TM run on MgNiSi (Pnma), (010) facet, 4.0 Å thick (remark: doubtful: it includes the strain energy of another functional's geometry) finished: surface energy = 1.64 J/m2